amorphous Ge20Te32S24Se24 by r2SCAN with HSE06's shift (remark: a learned potential made the glass) -> refractive index at 1550 nm 2.860
a-Sb0.36S0.3Ge0.24Si0.1 by r2SCAN with HSE06's shift (remark: a learned potential made the glass) -> refractive index at 1550 nm 4.069
a-S0.72P0.15Se0.13 by r2SCAN with HSE06's shift (remark: a learned potential made the glass) -> refractive index at 1550 nm 2.186
a-Si0.28S0.25Se0.24Ge0.23 by r2SCAN with HSE06's shift (remark: a learned potential made the glass) -> refractive index at 1550 nm 2.681
amorphous As17Se63S20 by r2SCAN with HSE06's shift (remark: a learned potential made the glass) -> refractive index at 1550 nm 2.602
a-Ge0.5Te0.36In0.14 by r2SCAN with HSE06's shift (remark: a learned potential made the glass) -> refractive index at 1550 nm 4.702
a-Te0.33Se0.32As0.18Ge0.17 by r2SCAN with HSE06's shift (remark: a learned potential made the glass) -> refractive index at 1550 nm 3.293
a-Sb0.35Se0.27Te0.25Ge0.13 by r2SCAN with HSE06's shift (remark: a learned potential made the glass) -> refractive index at 1550 nm 4.337
amorphous Ge24Se76 by r2SCAN with HSE06's shift (remark: a learned potential made the glass) -> refractive index at 1550 nm 2.428
a-S0.32Te0.29Ge0.24As0.15 by r2SCAN with HSE06's shift (remark: a learned potential made the glass) -> refractive index at 1550 nm 3.053
a-Te0.45S0.29Ge0.26 by r2SCAN with HSE06's shift (remark: a learned potential made the glass) -> refractive index at 1550 nm 3.452
a-Te0.69Si0.31 by r2SCAN with HSE06's shift (remark: a learned potential made the glass) -> refractive index at 1550 nm 2.976